Computed values

r2SCAN run on intermetallic NbW₂Rh₃Al₆ in Cmmm finished: bulk modulus = 190 GPa
r2SCAN run on intermetallic Rh₃Co₄ in R3̄m finished: net magnetic moment = 1.4 μB/atom
r2SCAN run on calcium antimonide (CaSb) in P6̄2m, Sb-site Bi (Bi_{Sb}) (site 2 of 2), 1 out of 18 finished: lattice constant a = 8.407 Å, lattice constant c = 6.425 Å, mean distance from the doped site to its 8 nearest neighbours = 3.246 Å, change in volume per atom = 0.335 %
PBEsol run on CsPbCl₂Br in Cmmm, Pb-site Au (Au_{Pb}), 1 out of 6 (remark: doubtful) finished: substitution energy = 2.9 eV
r2SCAN run on intermetallic Y₂RuNiGa₄ in Amm2, Y-site La (La_{Y}) (next to 10 Ga and 3 Ni), 1 out of 8 finished: lattice constant a = 6.905 Å, lattice constant b = 4.106 Å, lattice constant c = 10.18 Å, mean distance from the doped site to its 13 nearest neighbours = 3.162 Å, change in volume per atom = 1.593 %
r2SCAN run on Li₃SbNi₂O₆(010) surface in C2/m, 4.5 Å thick film finished: electron affinity = 4.0 eV
r²SCAN+D3(BJ) run on 4H(b)-tantalum diselenide, Se-site Sn (Sn_{Se}) (site 2 of 2), 1 out of 24 finished: lattice constant a = 3.446 Å, lattice constant c = 25.27 Å, mean distance from the doped site to its 3 nearest neighbours = 3.041 Å, change in volume per atom = -0.982 %
SCAN+rVV10 run on intermetallic Fe₄Zn₃, film with its surfaces parallel to the (001) planes, film thickness ~10 Å, {100}-oriented with respect to the parent cubic axes finished: net magnetic moment = 1.3 μB/atom